orthorhombic GaIn4N5 (space group Imm2, no. 44) | r2SCAN+D3(BJ)-ATM | formation energy: -0.20 eV per atom
monoclinic NbP4 (space group C2/c, no. 15) | hybrid DFT (HSE06) | formation energy: -0.43 eV per atom
trigonal NbTiPtSe6 (space group P3m1, no. 156) | rVV10 | formation energy: -0.72 eV per atom
tetragonal Cs2KRbCa4Sb4 (space group I4mm, no. 107) | optB88-vdW | formation energy: -0.92 eV per atom
orthorhombic KSnH (space group Ama2, no. 40) | DFT-LDA | formation energy: -0.27 eV per atom
tetragonal TaPbP (space group P4/nmm, no. 129) | DFT (r2SCAN) | formation energy: 0.36 eV per atom
tetragonal Sc2HfN3 (space group I4/mmm, no. 139) | hybrid DFT (HSE06) | formation energy: -2.05 eV per atom
tetragonal Fe2Ga (space group I4/mcm, no. 140) | WC (remark: doubtful: it includes the strain energy of another functional's geometry) | formation energy: 0.12 eV per atom